Relaxed structures from a DFT study of Al(CH3CH(CH2)CH3)2(Me-amd) adsorbed on Al/Cu-terminated θ-CuAl2(101)

They can include metastable forms and reference structures, such as a clean host or a free molecule. Learned potentials proposed many of the starting structures, and made any amorphous part.

A slab (Al65C12Cu32H27N2), relaxed in rev-vdW-DF2 with the first 40 atoms held:
138
Lattice="14.366 0 0 -5.9777 13.0633 0 0 0 25" pbc="T T F"
Al 4.841 0.175 6
Al 9.481 1.808 6
Al -0.245 3.441 6
Al 4.395 5.074 6
Al 9.035 6.707 6
Al -0.691 8.339 6
Al 3.949 9.972 6
Al 8.589 11.605 6
Cu 0.677 1.055 6.348
Cu 5.317 2.688 6.348
Cu 9.958 4.321 6.348
Cu 0.232 5.954 6.348
Cu 4.872 7.587 6.348
Cu 9.512 9.22 6.348
Cu -0.214 10.852 6.348
Cu 4.426 12.485 6.348
Al 12.49 0.901 6.696
Al 2.764 2.534 6.696
Al 7.404 4.167 6.696
Al -2.322 5.8 6.696
Al 2.318 7.433 6.696
Al 6.958 9.066 6.696
Al -2.768 10.699 6.696
Al 1.872 12.332 6.696
Al 7.045 1.556 7.896
Al 11.685 3.189 7.896
Al 1.959 4.822 7.896
Al 6.599 6.455 7.896
Al -3.127 8.088 7.896
Al 1.513 9.721 7.896
Al 6.153 11.353 7.896
Al -3.573 12.986 7.896
Cu 4.492 1.402 8.244
Cu 9.132 3.035 8.244
Cu -0.594 4.668 8.244
Cu 4.046 6.301 8.244
Cu 8.686 7.934 8.244
Cu -1.04 9.567 8.244
Cu 3.6 11.2 8.244
Cu 8.24 12.833 8.244
Al 10.023 0.654 8.584
Al 0.313 2.276 8.584
Al 4.943 3.9 8.598
Al 9.602 5.551 8.576
Al -0.141 7.172 8.588
Al 4.498 8.807 8.592
Al 9.151 10.446 8.582
Al -0.595 12.075 8.586
Al 7.37 4.164 9.731
Al 6.948 9.032 9.739
Al 1.851 12.268 9.717
Al 12.474 0.85 9.751
Al 2.737 2.479 9.764
Al -2.339 5.747 9.767
Al 2.296 7.379 9.76
Al -2.787 10.642 9.774
Cu 3.631 0.093 10.144
Cu -1.446 3.359 10.146
Cu 7.835 6.635 10.133
Cu -1.901 8.254 10.149
Cu 2.735 9.886 10.145
Cu 7.389 11.524 10.148
Cu 8.273 1.776 10.217
Cu 3.19 4.994 10.151
Al 5.726 1.542 10.546
Al 10.374 3.174 10.512
Al 0.636 4.784 10.505
Al 5.27 6.451 10.482
Al 9.912 8.057 10.514
Al 0.185 9.675 10.51
Al 4.848 11.271 10.493
Al -4.898 12.953 10.511
Al 10.015 0.544 11.521
Al 0.254 2.22 11.65
Al 4.931 3.867 11.617
Al -0.667 12.001 11.637
Al 9.503 5.485 11.663
Al -0.221 7.099 11.662
Al 4.418 8.749 11.666
Al 9.066 10.372 11.665
Cu 7.442 0.271 11.941
Cu 12.097 1.972 12.024
Cu 2.372 3.61 12.034
Cu 6.966 5.319 12.036
Cu -2.747 6.87 12.036
Cu 1.889 8.492 12.034
Cu 6.542 10.138 12.036
Cu -3.191 11.77 12.042
Al 2.76 1.21 12.34
Al 2.293 6.105 12.338
Al 6.966 7.763 12.312
Al 6.514 12.64 12.346
Al 7.707 3.047 12.36
Al 12.069 4.483 12.355
Al -2.775 9.376 12.359
Al 1.853 10.971 12.359
H 9.932 2.127 14.038
H 9.301 6.565 14.15
N 7.847 2.367 14.151
H 4.066 5.912 14.272
H 9.091 0.631 14.499
Al 6.481 5.164 14.541
H 5.074 7.313 14.537
C 9.087 1.727 14.619
C 6.751 2.297 14.944
N 5.878 3.296 14.907
C 4.871 6.298 14.938
H 4.126 2.11 15.183
H 3.873 3.862 15.16
H 7.547 8.05 15.192
C 9.136 6.535 15.252
H 9.19 8.718 15.349
H 5.67 0.512 15.375
H 8.767 4.418 15.424
C 4.554 3.074 15.499
C 8.201 5.357 15.56
H 10.984 5.414 15.57
H -3.168 7.18 15.621
H 9.273 1.976 15.676
C 8.536 7.884 15.651
H 7.376 0.427 15.842
C 6.507 1.089 15.804
H 2.203 6.456 15.75
H 2.934 8.071 15.838
C 10.515 6.357 15.893
C 2.902 7.082 16.325
C 4.305 6.462 16.362
H 4.589 3.098 16.602
H 7.93 5.385 16.637
H 8.4 7.938 16.745
H 6.217 1.371 16.826
H 4.214 5.469 16.841
H 5.354 8.316 16.809
H 10.428 6.332 16.992
C 5.231 7.308 17.24
H 6.232 6.862 17.328
H 2.489 7.213 17.338
H 4.818 7.424 18.254

A slab (Al65C12Cu32H27N2), relaxed in rev-vdW-DF2 with the first 40 atoms held:
138
Lattice="14.366 0 0 -5.9777 13.0633 0 0 0 25" pbc="T T F"
Al 4.841 0.175 6
Al 9.481 1.808 6
Al -0.245 3.441 6
Al 4.395 5.074 6
Al 9.035 6.707 6
Al -0.691 8.339 6
Al 3.949 9.972 6
Al 8.589 11.605 6
Cu 0.677 1.055 6.348
Cu 5.317 2.688 6.348
Cu 9.958 4.321 6.348
Cu 0.232 5.954 6.348
Cu 4.872 7.587 6.348
Cu 9.512 9.22 6.348
Cu -0.214 10.852 6.348
Cu 4.426 12.485 6.348
Al 12.49 0.901 6.696
Al 2.764 2.534 6.696
Al 7.404 4.167 6.696
Al -2.322 5.8 6.696
Al 2.318 7.433 6.696
Al 6.958 9.066 6.696
Al -2.768 10.699 6.696
Al 1.872 12.332 6.696
Al 7.045 1.556 7.896
Al 11.685 3.189 7.896
Al 1.959 4.822 7.896
Al 6.599 6.455 7.896
Al -3.127 8.088 7.896
Al 1.513 9.721 7.896
Al 6.153 11.353 7.896
Al -3.573 12.986 7.896
Cu 4.492 1.402 8.244
Cu 9.132 3.035 8.244
Cu -0.594 4.668 8.244
Cu 4.046 6.301 8.244
Cu 8.686 7.934 8.244
Cu -1.04 9.567 8.244
Cu 3.6 11.2 8.244
Cu 8.24 12.833 8.244
Al 10.028 0.633 8.598
Al 0.32 2.284 8.58
Al 4.943 3.907 8.589
Al 9.585 5.541 8.59
Al -0.128 7.18 8.581
Al 4.49 8.809 8.585
Al 9.131 10.453 8.581
Al -0.578 12.073 8.584
Al 12.454 0.9 9.729
Al -2.331 5.763 9.739
Al 6.935 9.001 9.715
Al -2.783 10.648 9.749
Al 2.747 2.481 9.773
Al 7.382 4.11 9.761
Al 2.299 7.376 9.774
Al 1.845 12.275 9.764
Cu 3.64 0.095 10.146
Cu 8.276 1.725 10.146
Cu -1.447 3.364 10.136
Cu 7.819 6.62 10.144
Cu -1.89 8.26 10.145
Cu 2.74 9.891 10.144
Cu 3.183 4.987 10.153
Cu 7.38 11.572 10.211
Al 5.725 1.516 10.508
Al 10.356 3.183 10.483
Al 0.63 4.79 10.514
Al 5.271 6.407 10.511
Al 9.936 8.005 10.491
Al 0.189 9.687 10.51
Al 4.832 11.345 10.547
Al -4.888 12.976 10.515
Al 9.127 10.341 11.507
Al 10.007 0.602 11.635
Al 9.512 5.483 11.644
Al 4.42 8.734 11.634
Al -0.637 12.015 11.649
Al 0.214 2.221 11.681
Al 4.865 3.832 11.661
Al -0.214 7.108 11.663
Cu 6.55 10.067 11.939
Cu 7.459 0.341 12.037
Cu 12.033 2.052 12.046
Cu 2.332 3.604 12.044
Cu 6.98 5.221 12.032
Cu -2.734 6.875 12.03
Cu 1.897 8.503 12.041
Cu -3.16 11.77 12.021
Al 7.393 2.835 12.341
Al 12.065 4.5 12.315
Al -2.765 9.375 12.344
Al 1.872 11.006 12.34
Al 6.821 12.84 12.345
Al 2.781 1.216 12.363
Al 2.305 6.107 12.362
Al 6.94 7.704 12.357
H -5.297 11.937 13.988
N 6.978 12.109 14.113
H 9.97 4.68 14.183
H 8.277 10.412 14.449
Al 11.551 1.802 14.548
C 8.24 11.508 14.572
H 9.063 2.464 14.804
H -0.612 3.01 14.933
C 5.891 12.008 14.915
N 4.988 12.979 14.879
H -0.304 1.29 15.031
H 8.936 0.395 15.139
C 9.992 2.834 15.281
C 9.954 4.368 15.25
H 7.773 4.502 15.335
H 3.305 11.727 15.276
C 13.361 2.074 15.378
H 4.871 10.196 15.389
H 12.113 4.691 15.471
C 3.687 12.731 15.512
H 8.426 11.759 15.629
C 8.654 4.916 15.849
H 8.605 6.015 15.768
H 6.589 10.167 15.819
C 5.699 10.803 15.792
C 11.163 5.015 15.926
H 11.118 6.113 15.854
H 9.915 2.507 16.342
H 3.743 12.835 16.61
H 5.426 11.092 16.817
C -0.911 2.184 16.911
H 0.864 3.458 16.875
H 8.581 4.649 16.917
H 1.214 1.724 17.044
H 11.196 4.746 16.995
H 12.8 3.01 17.243
H 13.581 0.042 17.306
C 0.519 2.525 17.348
H 11.922 0.69 17.386
C 12.976 0.912 17.617
H 0.596 2.645 18.44
H 13.068 1.002 18.71

A slab (Al65C12Cu32H27N2), relaxed in rev-vdW-DF2 with the first 40 atoms held:
138
Lattice="14.366 0 0 -5.9777 13.0633 0 0 0 25" pbc="T T F"
Al 4.841 0.175 6
Al 9.481 1.808 6
Al -0.245 3.441 6
Al 4.395 5.074 6
Al 9.035 6.707 6
Al -0.691 8.339 6
Al 3.949 9.972 6
Al 8.589 11.605 6
Cu 0.677 1.055 6.348
Cu 5.317 2.688 6.348
Cu 9.958 4.321 6.348
Cu 0.232 5.954 6.348
Cu 4.872 7.587 6.348
Cu 9.512 9.22 6.348
Cu -0.214 10.852 6.348
Cu 4.426 12.485 6.348
Al 12.49 0.901 6.696
Al 2.764 2.534 6.696
Al 7.404 4.167 6.696
Al -2.322 5.8 6.696
Al 2.318 7.433 6.696
Al 6.958 9.066 6.696
Al -2.768 10.699 6.696
Al 1.872 12.332 6.696
Al 7.045 1.556 7.896
Al 11.685 3.189 7.896
Al 1.959 4.822 7.896
Al 6.599 6.455 7.896
Al -3.127 8.088 7.896
Al 1.513 9.721 7.896
Al 6.153 11.353 7.896
Al -3.573 12.986 7.896
Cu 4.492 1.402 8.244
Cu 9.132 3.035 8.244
Cu -0.594 4.668 8.244
Cu 4.046 6.301 8.244
Cu 8.686 7.934 8.244
Cu -1.04 9.567 8.244
Cu 3.6 11.2 8.244
Cu 8.24 12.833 8.244
Al 10.025 0.648 8.576
Al 0.318 2.285 8.584
Al 4.955 3.909 8.589
Al 9.59 5.533 8.61
Al -0.134 7.181 8.578
Al 4.507 8.806 8.593
Al 9.159 10.435 8.58
Al -0.582 12.075 8.584
Al 12.461 0.874 9.729
Al 2.751 2.487 9.761
Al 7.384 4.125 9.763
Al -2.334 5.743 9.761
Al 2.301 7.381 9.766
Al 6.941 9.008 9.768
Al -2.782 10.647 9.764
Al 1.849 12.283 9.762
Cu 3.641 0.094 10.148
Cu 8.271 1.74 10.141
Cu 3.202 4.992 10.149
Cu -1.899 8.26 10.143
Cu 2.744 9.892 10.149
Cu 7.396 11.514 10.125
Cu -1.44 3.381 10.186
Cu 7.84 6.625 10.16
Al 5.722 1.537 10.511
Al 10.37 3.207 10.519
Al 0.66 4.784 10.505
Al 5.287 6.426 10.516
Al 9.923 8.038 10.506
Al 0.186 9.704 10.505
Al 4.83 11.317 10.515
Al -4.882 12.936 10.511
Al 9.976 0.601 11.581
Al 0.262 2.199 11.61
Al -0.19 7.115 11.591
Al 4.89 3.853 11.665
Al 9.573 5.465 11.706
Al 4.441 8.75 11.654
Al 9.078 10.366 11.652
Al -0.646 12.026 11.655
Cu 7.447 0.355 12.029
Cu 12.065 2 12.006
Cu 2.356 3.611 12.046
Cu 7.007 5.253 12.046
Cu -2.719 6.828 11.996
Cu 1.903 8.513 12.038
Cu 6.55 10.159 12.032
Cu -3.175 11.764 12.038
Al 2.802 1.22 12.333
Al 7.426 2.861 12.347
Al 2.346 6.122 12.34
Al -2.777 9.356 12.343
Al 1.852 11.015 12.346
Al 6.566 12.685 12.263
Al 6.981 7.764 12.356
Al 12.299 4.48 12.629
H 4.386 12.039 14.073
H 9.415 2.69 14.435
N -1.225 4.681 14.375
Al 11.782 1.814 14.531
H -2.086 6.587 14.539
H 10.439 4.103 14.588
H -0.314 6.63 14.584
H 0.001 0.524 14.863
N -0.782 2.472 14.927
C -1.198 6.051 14.91
C 10.294 3.081 14.99
C -0.455 3.763 14.994
H 1.228 1.767 15.133
H 8.876 0.613 15.222
H 1.668 3.815 15.21
C 4.484 12.157 15.177
H 5.647 10.314 15.326
H 6.604 12.518 15.295
C 0.197 1.476 15.375
C 11.652 0.031 15.459
H 3.89 10.075 15.507
H 2.328 12.018 15.487
C 4.726 10.754 15.743
C 3.157 12.715 15.692
C 0.778 4.176 15.753
H 0.872 5.261 15.842
H -1.24 6.046 16.009
H 7.789 3.427 16.141
H 8.679 4.961 16.261
H 11.659 0.266 16.547
H 0.122 1.295 16.461
C 9.935 3.195 16.483
C 8.607 3.939 16.671
H 0.798 3.727 16.758
H 4.835 10.794 16.84
H 3.203 12.87 16.783
H 9.807 2.176 16.894
H 11.208 4.907 16.91
H 12.004 3.338 17.194
C 11.048 3.88 17.28
H 8.331 4.017 17.735
H 10.793 3.946 18.348

A slab (Al65C12Cu32H27N2), relaxed in rev-vdW-DF2 with the first 40 atoms held:
138
Lattice="14.366 0 0 -5.9777 13.0633 0 0 0 25" pbc="T T F"
Al 4.841 0.175 6
Al 9.481 1.808 6
Al -0.245 3.441 6
Al 4.395 5.074 6
Al 9.035 6.707 6
Al -0.691 8.339 6
Al 3.949 9.972 6
Al 8.589 11.605 6
Cu 0.677 1.055 6.348
Cu 5.317 2.688 6.348
Cu 9.958 4.321 6.348
Cu 0.232 5.954 6.348
Cu 4.872 7.587 6.348
Cu 9.512 9.22 6.348
Cu -0.214 10.852 6.348
Cu 4.426 12.485 6.348
Al 12.49 0.901 6.696
Al 2.764 2.534 6.696
Al 7.404 4.167 6.696
Al -2.322 5.8 6.696
Al 2.318 7.433 6.696
Al 6.958 9.066 6.696
Al -2.768 10.699 6.696
Al 1.872 12.332 6.696
Al 7.045 1.556 7.896
Al 11.685 3.189 7.896
Al 1.959 4.822 7.896
Al 6.599 6.455 7.896
Al -3.127 8.088 7.896
Al 1.513 9.721 7.896
Al 6.153 11.353 7.896
Al -3.573 12.986 7.896
Cu 4.492 1.402 8.244
Cu 9.132 3.035 8.244
Cu -0.594 4.668 8.244
Cu 4.046 6.301 8.244
Cu 8.686 7.934 8.244
Cu -1.04 9.567 8.244
Cu 3.6 11.2 8.244
Cu 8.24 12.833 8.244
Al 10.029 0.642 8.592
Al 0.317 2.281 8.582
Al 4.937 3.911 8.585
Al 9.578 5.553 8.584
Al -0.132 7.175 8.584
Al 4.496 8.799 8.598
Al 9.156 10.449 8.576
Al -0.586 12.072 8.588
Al 12.48 0.867 9.74
Al 7.383 4.102 9.717
Al 6.924 9.061 9.729
Al 2.744 2.477 9.774
Al -2.337 5.748 9.751
Al 2.292 7.378 9.766
Al -2.785 10.645 9.767
Al 1.851 12.275 9.764
Cu 3.63 0.089 10.149
Cu 8.267 1.721 10.146
Cu -1.445 3.36 10.148
Cu 3.186 4.992 10.144
Cu -1.891 8.258 10.146
Cu 7.39 11.533 10.131
Cu 7.827 6.673 10.216
Cu 2.744 9.894 10.152
Al 5.716 1.51 10.51
Al 10.381 3.105 10.493
Al 0.634 4.788 10.511
Al 5.28 6.44 10.546
Al 9.928 8.071 10.511
Al 0.191 9.68 10.503
Al 4.825 11.352 10.482
Al -4.9 12.957 10.514
Al 9.57 5.442 11.521
Al 4.865 3.836 11.637
Al 4.486 8.766 11.616
Al 9.952 0.585 11.667
Al 0.232 2.208 11.667
Al -0.191 7.117 11.651
Al 9.057 10.382 11.661
Al -0.671 11.997 11.66
Cu 6.997 5.169 11.941
Cu 7.42 0.325 12.033
Cu 12.076 1.974 12.037
Cu 2.342 3.605 12.042
Cu -2.714 6.87 12.024
Cu 1.928 8.507 12.037
Cu 6.522 10.215 12.028
Cu -3.196 11.768 12.036
Al 12.047 4.476 12.345
Al 2.316 6.107 12.341
Al 1.829 10.996 12.343
Al 6.527 12.661 12.312
Al 2.756 1.21 12.36
Al 7.384 2.805 12.359
Al 7.263 7.941 12.361
Al -2.746 9.381 12.355
H 9.489 7.013 14.035
H 3.75 11.168 14.104
N 7.405 7.261 14.154
H 8.771 11.665 14.184
H 8.644 5.524 14.513
Al 6.039 10.058 14.53
C 8.644 6.621 14.623
H 4.923 12.287 14.744
C 6.31 7.199 14.948
N 5.44 8.2 14.899
C 4.492 11.278 14.925
H 3.418 8.727 15.037
H 3.713 6.995 15.255
H 8.401 9.383 15.266
C 8.635 11.527 15.281
H 5.274 5.381 15.352
H 6.977 12.966 15.366
C 4.108 7.998 15.477
C 7.783 10.268 15.505
H -3.812 10.497 15.467
H 2.131 12.594 15.473
H 0.195 0.622 15.619
H 8.836 6.88 15.676
H -3.703 12.261 15.673
C 6.061 5.999 15.818
C 7.967 12.794 15.818
H 6.951 5.371 15.917
C -4.329 11.377 15.881
H 9.414 0.426 16.282
H 3.076 10.446 16.333
C 3.734 11.332 16.265
C 2.829 12.569 16.325
H 4.111 8.143 16.572
H 7.551 10.186 16.588
H 5.706 6.288 16.817
H 7.823 12.718 16.91
H -4.39 11.25 16.975
H 2.237 12.595 17.254
H 5.375 12.155 17.438
H 5.283 10.383 17.495
C 4.677 11.303 17.471
H 4.117 11.364 18.417
